Computed values

When RbTlZn2Cl6 (C2/c) is calculated with r²SCAN+rVV10, the Rb 4p orbital occupancy per atom is 6.0, the band center ε_4p − E_VBM of occupied Rb states is -8.71 eV, the Tl 6s orbital occupancy per atom is 1.9, the band center ε_6s − E_VBM of occupied Tl states is -2.65 eV, the Tl 6p orbital occupancy per atom is 0.7 and the Zn 3d orbital occupancy per atom is 10.